Relaxed structures from a DFT study of the reaction Ti(CH3)2Cp2* → Ti(cyclo[CCHCHCHCH])(CH3)2(Cp)* + H* on Si-terminated C54-TiSi2(111) precovered with 7.7 CH3 per nm²

They can include metastable forms and reference structures, such as a clean host or a free molecule. Learned potentials proposed many of the starting structures, and made any amorphous part.

A slab (C14H42Si64Ti32), relaxed in rev-vdW-DF2 with the first 40 atoms held:
152
Lattice="13.9682 0 0 -5.9337 13.0041 0 0 0 27.5" pbc="T T F"
Si 10.981 0.555 6
Si 1.509 2.181 6
Si 6.006 3.806 6
Si 10.502 5.432 6
Si 1.03 7.057 6
Si 5.526 8.683 6
Si -3.946 10.308 6
Si 0.551 11.934 6
Si 8.08 1.548 6.934
Si -1.392 3.174 6.934
Si 3.104 4.799 6.934
Si 7.601 6.425 6.934
Si -1.871 8.05 6.934
Si 2.625 9.676 6.934
Si 7.122 11.301 6.934
Si -2.35 12.927 6.934
Ti 13.449 0.798 7.256
Ti 3.977 2.423 7.256
Ti 8.473 4.049 7.256
Ti -0.999 5.674 7.256
Ti 3.498 7.3 7.256
Ti 7.994 8.925 7.256
Ti -1.478 10.551 7.256
Ti 3.019 12.176 7.256
Ti 6.051 0.165 8.19
Ti 10.548 1.791 8.19
Ti 1.076 3.416 8.19
Ti 5.572 5.042 8.19
Ti 10.068 6.667 8.19
Ti 0.597 8.293 8.19
Ti 5.093 9.918 8.19
Ti -4.379 11.544 8.19
Si 1.948 1.04 8.512
Si 6.445 2.666 8.512
Si 10.941 4.291 8.512
Si 1.469 5.917 8.512
Si 5.965 7.542 8.512
Si -3.506 9.168 8.512
Si 0.99 10.793 8.512
Si 5.486 12.419 8.512
Si 8.496 0.457 9.448
Si 3.052 8.578 9.447
Si 12.982 2.09 9.473
Si 3.512 3.713 9.472
Si 8.038 5.336 9.456
Si -1.473 6.949 9.456
Si 7.545 10.207 9.473
Si -1.925 11.827 9.461
Si 4.336 1.284 9.691
Si 8.852 2.916 9.681
Si 8.352 7.789 9.735
Si -1.099 9.424 9.733
Si 3.371 11.036 9.728
Si 7.862 12.66 9.741
Si -0.627 4.522 9.766
Si 3.839 6.176 9.755
Si 1.435 2.242 10.457
Si 5.917 3.916 10.516
Si 5.478 8.773 10.506
Si -4.003 10.399 10.539
Si 10.919 0.661 10.555
Si 0.962 7.144 10.591
Si 10.455 5.531 10.66
Si 0.528 12.041 10.699
Ti 6.784 1.574 11.076
Ti 6.341 6.368 11.111
Ti -3.137 8.065 11.124
Ti 1.369 9.62 11.109
Ti -3.67 12.874 11.079
Ti 11.385 3.119 11.242
Ti 1.784 4.73 11.189
Ti 5.843 11.279 11.166
Ti 8.37 4.13 11.812
Ti 13.38 0.868 11.928
Ti 3.985 2.525 11.858
Ti -1.139 5.738 11.888
Ti 7.975 8.976 11.92
Ti 2.9 12.286 11.89
Si 4.706 0.149 12.012
Ti 3.347 7.36 11.951
Ti -1.459 10.613 11.991
Si 9.269 1.769 12.099
Si -0.576 8.2 12.205
Si 3.693 9.953 12.228
Si 4.242 5.023 12.432
Si 8.696 6.565 12.423
Si 8.251 11.507 12.45
Si 1.562 2.225 12.754
Si 5.583 8.692 12.833
Si -0.51 3.397 12.972
Si 6.163 3.525 13.023
Si -3.817 10.02 13.033
Si 11.036 0.375 13.066
Si 1.075 6.574 13.143
Si 10.419 4.658 13.357
Si 0.94 10.794 13.598
H 2.585 12.956 13.849
H -1.421 6.157 13.93
H -2.899 7.15 13.881
H -1.817 11.123 13.914
H 6.796 0.313 14.033
H 3.862 2.203 14.006
H 13.67 0.53 14.1
C -2.531 6.137 14.091
C 8.128 12.484 14.14
C 4.201 5.943 14.161
H 3.731 6.954 14.189
C 8.334 7.347 14.176
H 7.971 8.401 14.187
C 1.608 12.521 14.164
C 2.767 2.186 14.255
C -0.825 10.963 14.415
H 5.224 6.073 14.541
H 7.514 6.754 14.611
H -4.847 12.558 14.602
H 2.627 1.246 14.812
H 9.27 2.939 14.836
H 9.209 7.321 14.838
H 2.729 9.471 14.839
H 7.444 11.942 14.81
H 2.587 3.05 14.912
C -0.588 3.346 14.913
C 6.295 3.405 14.949
H 3.615 5.331 14.863
C 10.952 0.17 14.988
C 9.944 3.789 15.005
H 1.118 8.737 15.016
C 1.658 9.688 14.973
C -3.812 9.961 14.978
C 1.095 6.265 15.054
H -0.961 10.081 15.058
H -0.759 11.858 15.055
H 6.806 2.462 15.204
H 12.731 2.509 15.208
H 1.285 5.197 15.235
H -2.587 5.974 15.183
H 4.947 12.099 15.223
H 1.776 12.364 15.244
H -3.169 9.141 15.337
H 10.05 0.667 15.376
H 0.4 3.165 15.361
H 5.305 3.409 15.431
H 6.89 4.233 15.363
H -0.989 4.264 15.362
H 9.139 9.806 15.364
H -3.423 10.898 15.404
H 11.825 0.583 15.511
H 0.124 6.514 15.511
H 10.82 3.434 15.566
H 9.417 4.529 15.633
H 1.875 6.843 15.565
H 1.52 10.203 15.94
